Simulation summary

HSE06 run on AlN, Sn replacing Al, charge 0, spin 1/2, about Cs symmetry, nucleus: Al with 4 N at 1.89 to 1.90 Å, 5.22 Å from the atom with the most spin (remark: this charge is never the stable one) finished: ²⁷Al nuclear quadrupole coupling constant (NQCC) = 1.82 MHz, nuclear quadrupole coupling asymmetry η = 0.15, site spin magnetisation (Voronoi-cell integration) = 0.003 electrons, s-projected spin magnetization within the atom's PAW sphere = 0.001 electrons, p-projected spin magnetization within the atom's PAW sphere = 0.001 electrons
DD-PBE0 on HSE06 geometries run on corundum (Al2O3), Cu–C defect pair (Cu_i–C_O), charge +1, spin 1, about C1 symmetry, nucleus: Al with 5 O at 1.84 to 2.04 Å and 1 C at 2.02 Å, 2.02 Å from the atom with the most spin finished: ²⁷Al nuclear quadrupole coupling constant (NQCC) = -9.62 MHz, site spin magnetisation (Voronoi-cell integration) = 0.021 electrons